An ordered monolayer of the carboxylic acid C3H6O2 (R-COOH → RCOO* + H*, R = ethyl, H* on a surface anion) on clean wz-ZnO(10-10) surface (grafting density 3.98 molecules/nm², 2 per simulation cell) was studied in rev-vdW-DF2 (remark: not checked against measurements), where its reaction energy per molecule relative to the uncoated surface and gas-phase molecules (negative = favorable) equals -2.19 eV and its monolayer formation energy per unit area from the uncoated surface and the gas (negative if favourable) equals -8.7 eV/nm².

An ordered monolayer of the alcohol C18H38O (R-OH → RO* + ½ H2, R = octadecyl) on (111) face of bare platinum (grafting density 4.28 molecules/nm², 2 per simulation cell) was studied in BEEF-vdW on rev-vdW-DF2 geometries (remark: not checked against measurements), where its reaction energy per molecule relative to the uncoated surface and gas-phase molecules (negative = favorable) equals -0.54 eV and its bare-surface work function Φ_0 equals 5.92 eV.

An ordered monolayer of the carboxylic acid C19H38O2 (R-COOH → RCOO* + ½ H2, R = octadecyl) on bare (100)-oriented TiN surface (grafting density 3.2 molecules/nm², 2 per simulation cell) was studied in BEEF-vdW on rev-vdW-DF2 geometries (remark: not checked against measurements), where its reaction energy per molecule relative to the uncoated surface and gas-phase molecules (negative = favorable) equals -3.20 eV and its bare-surface work function Φ_0 equals 3.15 eV.

Within optB88-vdW on rev-vdW-DF2 geometries, an ordered monolayer of the phosphonic acid C11H25O4P (R-PO(OH)2 → RPO3H* + ½ H2, R = 11-hydroxyundecyl) on (111) face of bare nickel (grafting density 4.81 molecules/nm², 1 per simulation cell) (remark: not checked against measurements) is found to have a reaction energy per molecule relative to the uncoated surface and gas-phase molecules (negative = favorable) of -2.93 eV.

An ordered monolayer of the thiol C18H38S (R-SH → RS* + ½ H2, R = octadecyl) on bare (110)-oriented RuAl surface (grafting density 3.19 molecules/nm², 2 per simulation cell) was studied in optB88-vdW on rev-vdW-DF2 geometries (remark: not checked against measurements; r2SCAN+rVV10's magnetism here may be an artefact), where its reaction energy per molecule relative to the uncoated surface and gas-phase molecules (negative = favorable) equals -4.10 eV.

An ordered monolayer of the alcohol C4H10O (R-OH → RO* + H*, R = butyl, H* on a surface anion) on bare (10-10)-oriented AlN surface (grafting density 2.59 molecules/nm², 2 per simulation cell) was studied in optB88-vdW on rev-vdW-DF2 geometries (remark: not checked against measurements), where its reaction energy per molecule relative to the uncoated surface and gas-phase molecules (negative = favorable) equals -3.66 eV.

Within optB88-vdW on rev-vdW-DF2 geometries, an ordered monolayer of the phosphonic acid C12H24F3O3P (R-PO(OH)2 → RPO3H* + ½ H2, R = 12,12,12-trifluorododecyl) on (111) face of bare gold (grafting density 4.58 molecules/nm², 1 per simulation cell) (remark: not checked against measurements; without the herringbone reconstruction) is found to have a reaction energy per molecule relative to the uncoated surface and gas-phase molecules (negative = favorable) of -2.00 eV.

Within r2SCAN+rVV10 on rev-vdW-DF2 geometries, an ordered monolayer of the phosphonic acid C10H6F17O3P (R-PO(OH)2 → RPO3H* + ½ H2, R = 1H,1H,2H,2H-perfluorodecyl) on bare Al(111) (3.63 molecules per nm², 1 per cell) (remark: not checked against measurements; a thicker slab binds a little more weakly) is found to have a reaction energy per molecule relative to the uncoated surface and gas-phase molecules (negative = favorable) of -3.27 eV.